How well do first-principles methods describe Mg3Cd (P63/mmc)?

### Lattice constant c
| source | value | notes |
|---|---|---|
| SCAN | 5.022 Å | calculated |
| r2SCAN+D4 | 4.967 Å | calculated |
| LAK | 5.1 Å | calculated |
| HSE06 hybrid DFT | 5.12 Å | calculated |
| DFT (PBEsol) | 4.962 Å | calculated |
| r2SCAN meta-GGA | 5.037 Å | calculated |
| DFT-LDA | 4.882 Å | calculated |
| B3LYP | 5.094 Å | calculated |
| PBE0 | 5.071 Å | calculated |
| r2SCAN0 | 4.966 Å | calculated |
| vdW-DF3-opt2 | 5.062 Å | calculated |
| DFT (PBE) | 5.087 Å | calculated |
| vdW-DF2 | 5.183 Å | calculated |
| HSEsol | 5.072 Å | calculated |
| expt. | 5.07 Å | D0_19, phase below 160 °C |
| expt. | 5.08 Å | DO19 |
| expt. | 5.08 Å | Mg3Cd type |

### Lattice constant a
| source | value | notes |
|---|---|---|
| r2SCAN meta-GGA | 6.246 Å | calculated |
| rev-vdW-DF2 | 6.267 Å | calculated |
| DFT (PBEsol) | 6.243 Å | calculated |
| vdW-DF3-opt2 | 6.254 Å | calculated |
| revPBE | 6.405 Å | calculated |
| HSEsol | 6.231 Å | calculated |
| DFT (PBE) | 6.302 Å | calculated |
| DFT-LDA | 6.18 Å | calculated |
| BLYP | 6.408 Å | calculated |
| r2SCANh | 6.308 Å | calculated |
| HSE06 hybrid DFT | 6.285 Å | calculated |
| vdW-DF-cx | 6.264 Å | calculated |
| AM05 | 6.244 Å | calculated |
| PBE0 | 6.306 Å | calculated |
| expt. | 6.306 Å | DO19 |
| expt. | 6.27 Å | Ni3Sn type |
| expt. | 6.26 Å | D0_19, phase below 160 °C |
| expt. | 6.31 Å | hP8 |

### Formation energy
| source | value | notes |
|---|---|---|
| r2SCAN+D3 | -0.081 eV/atom | calculated |
| OFR2 | -0.068 eV/atom | calculated |
| DFT (PBE) | -0.078 eV/atom | calculated |
| DFT-LDA | -0.094 eV/atom | calculated |
| r2SCAN meta-GGA | -0.077 eV/atom | calculated |
| B3LYP | -0.086 eV/atom | calculated |
| optB86b-vdW | -0.076 eV/atom | calculated |
| AM05 | -0.077 eV/atom | calculated |
| DFT (PBEsol) | -0.081 eV/atom | calculated |
| vdW-DF-cx | -0.075 eV/atom | calculated |
| vdW-DF3-opt2 | -0.079 eV/atom | calculated |
| HSE06 hybrid DFT | -0.071 eV/atom | calculated |
| LAK | -0.039 eV/atom | calculated |
| revTPSS | -0.071 eV/atom | calculated |
| expt. | -22 kJ/mol for Mg3Cd, or -0.058 eV/atom | formation enthalpy, D019 |
| expt. | -22.6 kJ/mol for CdMg3, or -0.0586 eV/atom | formation enthalpy, 298 K |